{"formula": "reaction GeBr₂(g) + e⁻ → GeBr⁺(g) + Br⁻(g) + e⁻", "xc": "r2SCAN-D4//ωB97X-D3(BJ)", "remark": "not checked against measurements", "thermodynamic threshold (T = 0 K) [eV]": 7.58}
{"formula": "gas-phase dissociative ionization e⁻ + ZrCpF → ZrF⁺ + Cp + 2 e⁻", "xc": "PBE0-D3(BJ)//ωB97X-D3(BJ)", "remark": "not checked against measurements", "thermodynamic threshold (T = 0 K) [eV]": 11.42}
{"formula": "gas-phase ion-pair formation e⁻ + HfF4(SMe2) → HfF3(SMe2)⁺ + F⁻ + e⁻", "xc": "ωB97M-V//ωB97X-D3(BJ)", "remark": "not checked against measurements", "thermodynamic threshold (T = 0 K) [eV]": 9.34}
{"formula": "reaction OsO₃F₂(g) + e⁻ → OsO₃F⁺(g) + F⁻(g) + e⁻", "xc": "B2GP-PLYP-D3(BJ)//ωB97X-D3(BJ)", "remark": "not checked against measurements", "thermodynamic threshold (T = 0 K) [eV]": 9.08}
{"formula": "the gas-phase ion-pair formation e⁻ + GeMe(NMe2) → Ge(NMe2)⁺ + CH3⁻ + e⁻", "xc": "B2GP-PLYP-D3(BJ)//ωB97X-D3(BJ)", "remark": "not checked against measurements", "thermodynamic threshold (T = 0 K) [eV]": 9.09}
{"formula": "the gas-phase dissociative electron attachment e⁻ + Ti(SiMe3)Cl3 → Ti(SiMe3)Cl2 + Cl⁻", "xc": "ωB97M-V//ωB97X-D3(BJ)", "remark": "not checked against measurements", "thermodynamic threshold (T = 0 K) [eV]": 0.81}
{"formula": "gas-phase dissociative ionization e⁻ + Ru(PhEt)(C4H6) → Ru(PhEt) + 1,3-C4H6⁺ + 2 e⁻", "case": "PhEt: ethylbenzene, ligand: butadiene", "xc": "r2SCAN-D4//ωB97X-D3(BJ)", "remark": "not checked against measurements", "thermodynamic threshold (T = 0 K) [eV]": 12.31}
{"formula": "the gas-phase dissociative electron attachment e⁻ + BH(NH2) → BH + NH2⁻", "xc": "ωB97M-V//ωB97X-D3(BJ)", "remark": "not checked against measurements", "thermodynamic threshold (T = 0 K) [eV]": 4.34}
{"formula": "the gas-phase ion-pair formation e⁻ + MoO2ClBr → MoO2Br⁺ + Cl⁻ + e⁻", "xc": "CCSD(T)//ωB97X-D3(BJ)", "remark": "not checked against measurements; some of this molecule's thresholds have a large triples correction", "thermodynamic threshold (T = 0 K) [eV]": 9.82}
{"formula": "the gas-phase dissociative ionization e⁻ + SiHClBr2 → SiHClBr⁺ + Br + 2 e⁻", "xc": "PBE0-D3(BJ)//ωB97X-D3(BJ)", "remark": "not checked against measurements", "thermodynamic threshold (T = 0 K) [eV]": 11.65}
{"formula": "gas-phase dissociative ionization e⁻ + HiPr-fmd → CH3CHNCHNHCH(CH3)2⁺ + CH3 + 2 e⁻", "case": "parent molecule: N,N'-diisopropylformamidine", "xc": "r2SCAN-D4//ωB97X-D3(BJ)", "thermodynamic threshold (T = 0 K) [eV]": 8.47}
{"formula": "the gas-phase dissociative ionization e⁻ + PdCp(allyl) → PdCp⁺ + allyl + 2 e⁻", "xc": "r2SCAN-D4//ωB97X-D3(BJ)", "remark": "not checked against measurements", "thermodynamic threshold (T = 0 K) [eV]": 9.81}